Simulation summary

Q: What does DFT (PBEsol) give for polar o-HfO2 with 6.25% of the cations replaced by Gd and 1.56% of the O sites left vacant as compensation ((111) film at -2% biaxial strain, one quasi-random Hf30Gd2O63 cell, single domain, axis 1 the long one and 3 along the polarization as counted from fluorite) (remark: not checked against measurements)?
A: The e33 is -1.61 C/m², the e31 is -0.97 C/m², the e32 is -1.43 C/m², the e15 is -0.11 C/m² and the e24 is 0.74 C/m².

Q: What does optB88-vdW//rev-vdW-DF2 give for the reaction CH3* → CH2* + H* on Si-terminated IrSi(011) (axes b < a < c) (remark: not checked against measurements)?
A: The reaction energy at infinite separation of the adsorbed species is 0.77 eV.

Task: estimate the RPBE + transition-state theory with r2SCAN vibrations result for a single vacancy at the (311) surface of face-centered cubic copper (ideal cut) (remark: the same calculation in r2SCAN missed its lab check on pure metals' adatoms).
Answer: log10[Dd (cm²/s)] along [0-11] at T = 300 °C -6.4, base-10 logarithm of the surface mass-transport coefficient δD in cm³ s⁻¹ in the [0-11] direction at 100 °C -19.7, base-10 logarithm of the surface mass-transport coefficient δD in cm³ s⁻¹ in the [0-11] direction at 300 °C -16.3 and base-10 logarithm of the surface mass-transport coefficient δD in cm³ s⁻¹ in the [0-11] direction at 400 °C -15.4

Task: estimate the transition-state theory on optB88-vdW//r2SCAN+rVV10 result for the reaction Ta(NtBu)(NMe2)3 → Ta(NtBu)(NMe2)2* + NMe2* (Ta(NtBu)(NMe2)3 = (tert-butylimido)tris(dimethylamido)tantalum) at a full inhibitor layer of aniline (bound by aniline → C6H6N* + ½ H2; 1.9 per nm²) on bare Ru(0001) (1.57 nm² cell, gas at 10 Pa) (remark: not checked against measurements; from a constrained structure, not a true saddle; with estimated vibrations).
Answer: log10(k/s⁻¹) from the adsorbed state at 250 °C -4.4

Q: What does HSE06 on r2SCAN geometries give for an extra Li atom in amorphous MgAl2O4 (Fermi level at mid-gap) (remark: not checked against measurements; a learned potential made the glass)?
A: The lowest-energy charge state is 1 e.

Q: What does a collision-limit estimate on PBE0-D3(BJ) give for the gas-phase reaction AsMe2(SiH3) → AsMe2 + SiH3 (remark: not checked against measurements)?
A: The log10(k∞,max/s⁻¹) at 200 °C is -10.4, the log10(k∞,max/s⁻¹) at 300 °C is -5.5 and the log10(k∞,max/s⁻¹) at 400 °C is -2.0.

Q: What does CCSD(T)//ωB97M-V give for the gas-phase reaction Ir(acac)(chd) + H2 → IrH(chd) + Hacac (acac: acetylacetonato, chd: 1,3-cyclohexadiene) (remark: not checked against measurements; the saddle lies below the separated products; oxidative addition wasn't searched)?
A: The enthalpy of activation at 298 K (one step, relative to separated reactants) is 118.6 kJ/mol.

Q: What does ωB97M-V//ωB97X-D3(BJ) give for the gas-phase dissociative ionization e⁻ + P(NMe2)2 → P(NMe2) + NMe2⁺ + 2 e⁻ (remark: not checked against measurements; a ground state's spin is unsure; the ion is taken intact, though it has a lower isomer)?
A: The 0 K thermochemical threshold energy is 11.54 eV.

Q: What does RPBE//r2SCAN+rVV10 give for the etch reaction YF3(s) + CH4(g) → YF2(CH3)(g) + HF(g) of YF3(s) (space group Pnma) (remark: only r2SCAN+rVV10 has a lab check's verdict)?
A: The overall reaction energy per removed atom is 5.27 eV.

Task: estimate the DD-r2SCAN result for P at the Si position (P_Si) in alpha-quartz O2Si (space group P3221) (net spin 0 μB at charge +1 and 1 μB at charge 0) (remark: one charge is never the lowest (negative U)).
Answer: donor level (0/1+) above Ev 8.24 eV and donor level (0/1+) below Ec 2.34 eV

Task: estimate the r2SCAN + defect scattering theory result for Hf on Al's site in CuAl2 (space group I4/mcm) (remark: not checked against measurements).
Answer: isotropic average of the dilute-limit defect resistivity per at.% 11.2 μΩ cm per at.%, a-axis residual resistivity per atomic percent in the dilute limit 12.0 μΩ cm per at.% and dilute-limit defect resistivity per at.% for current along c 9.59 μΩ cm per at.%

Q: What does DFT (r2SCAN) give for a Zn atom (bonded to 4 O; 3.89 Å from the defect) at an O vacancy (charge 0; the missing O was bonded to 3 In and 1 Zn; nearest metals In at 1.8 Å, Zn at 1.8 Å, In at 2.5 Å, In at 3.1 Å and Zn at 3.6 Å) in In-Ga-Zn oxide (amorphous, 4:2:3 metal atomic ratio) (remark: such values missed their lab check; a learned potential made the glass)?
A: The nuclear quadrupole coupling constant C_Q of ⁶⁷Zn is 33.5 MHz and the EFG asymmetry parameter η is 0.55.

Q: What does DFT (r2SCAN) give for an O atom (bonded to 1 In and 2 Zn; 3.32 Å from the defect) at interstitial H (charge +1; as a hydroxyl; nearest metals Zn at 2.5 Å, Zn at 2.6 Å, Zn at 2.6 Å, In at 2.7 Å and In at 3.2 Å) in low-density non-crystalline InGaZnO4 (mass density 5.24 g/cm³) (remark: such values missed their lab check; a learned potential made the glass; includes a lasting rearrangement of the glass)?
A: The electric quadrupole coupling constant C_Q of the O-17 nucleus is 4.94 MHz and the EFG asymmetry parameter η is 0.66.

Q: What does DFT (PBEsol) give for TiO2 anatase ((001) film strained 50% of the way to the lattice of SrRuO3, space group I41/amd) (remark: not checked against measurements)?
A: The lowest optical phonon frequency ω(Γ) for the 24-atom cell with no LO-TO correction is 50 1/cm and the highest zone-centre optical phonon frequency in the 24-atom cell without LO-TO splitting is 774 1/cm.

Q: What does r2SCAN+rVV10 give for antipolar orthorhombic (Pbca) Hf0.5Zr0.5O2 with Ge on 18.8% of the cation sites (stress-free, one quasi-random Hf13Zr13Ge6O64 cell) (remark: not checked against measurements)?
A: The pseudocubic lattice parameter, shortest axis is 4.991 Å, the pseudocubic lattice parameter bpc, with apc ≤ bpc ≤ cpc is 5.051 Å and the longest pseudocubic lattice parameter is 5.158 Å.

Task: estimate the DFT (PBEsol) result for Au3KSn3 (space group Pmmn) (r2SCAN structure, axes a < b < c).
Answer: resistivity–mean free path product for transport along a, constant-λ approximation 18.3 ×10⁻¹⁶ Ω m², resistivity–mean free path product for transport along b, constant-λ approximation 27.1 ×10⁻¹⁶ Ω m², resistivity–mean free path product for transport along c, constant-λ approximation 18.5 ×10⁻¹⁶ Ω m² and ρλ (constant λ, from direction-averaged σ) 20.6 ×10⁻¹⁶ Ω m²